First-principles data

Ca2Ir3ZnGa4 (P-4m2, tetragonal); HSE06; near-Fermi-level density of states (DOS, window half-width ≈ 0.4 eV) 0.372 states/eV per atom